At the GW (G₀W₀@r2SCAN) level, orthorhombic Ge2Si (Pmm2, no. 25) shows a calculated widest gap near the Fermi level of 0.600 eV and a calculated gap between filled and empty levels of 0.600 eV.

At the M06-SX level, Sn4Se3S (Cm) shows a median energy of the optical transitions of 2.896 eV.

According to r2SCAN, a neutral vacant rhodium site (Va_Rh) (next to 1 Co and 6 La) in rhombohedral La-Rh-Co-Pt compound La6Rh2CoPt (R3, no. 146) (30 atoms per supercell) has a mean outward shift of the defect site's first shell of neighbours of 0.056 Å and a largest shift of a host atom of 0.106 Å.

According to HSE06, a (100)-oriented slab of magnesium lanthanum tin germanide Mg2LaSnGe (around 9 Å in thickness) has a density of states within about 0.2 eV of the Fermi level of 0.479 states/eV per atom.

At the PBEsol level, cobalt on the zinc site (Co_Zn) (site 2 of 3) in orthorhombic Ba-Zn-In-Sn compound Ba2Zn4In3Sn (C222, no. 21) (substituted fraction x = 1/12) (remark: doubtful) shows a substitution energy of 1.3 eV.

At the PET-OMAD-S (machine-learned potential) level, a neutral vacant aluminum site (Va_Al) in trigonal Y-Ni-Cu-Al compound Y3NiCu2Al3 (P31m, no. 157) (pure-element reservoirs, 27-atom supercell) shows a defect formation energy of 2.1 eV.

At the PBEsol level, the monoclinic Au-Ag-In compound Au2Ag12In5 (110) surface (C2/m, no. 12) (film thickness 13.3 Å) (remark: doubtful) shows a density of states within about 0.2 eV of the Fermi level of 0.327 states/eV per atom.

At the r2SCAN level, germanium on the gallium site (Ge_Ga) in orthorhombic ordered Ga0.4Al0.6N (Imm2, no. 44) (substituted fraction x = 1/10) shows a lattice constant a of 3.127 Å, a lattice constant b of 15.64 Å, a lattice constant c of 4.416 Å, a mean distance from the doped site to its 4 nearest neighbours of 1.887 Å and a change in volume per atom of 0.036 %.